Calculated properties

* reaction Ru(CF3C(O)CC(CF3)O)(hfac)(CO)2* → Ru(hfac)(CO)2* + CF3C(O)CC(CF3)O* on Ru(0001), hfac: hexafluoroacetylacetonate: harmonic transition-state theory on r2SCAN+rVV10//rev-vdW-DF2 (remark: the same calculation in rev-vdW-DF2 missed its lab check on barriers; close to its periodic image, so may depend on the cell's size) log10 kf(200 °C) in s⁻¹ 2.7, log10 kf(300 °C) in s⁻¹ 4.4, log10 kf(400 °C) in s⁻¹ 5.7, lg(k_rev/s⁻¹) at 300 °C, site-normalised, unit coverages -1.7